First-principles data

ScRuGa2 in Fm-3m was studied in r2SCAN, where its energy of formation equals -0.57 eV/atom. Within SevenNet-l3i5 (machine-learned potential), Sc2RuAlO6 in P4/mmm is found to have an energy of formation of -2.07 eV/atom. Within MACE-MPA-0 (machine-learned potential), TaTi2W4Al in P4/mmm is found to have an energy of formation of 0.06 eV/atom. HfTiB2 in P21/m was studied in PBE, where its energy of formation equals -0.74 eV/atom.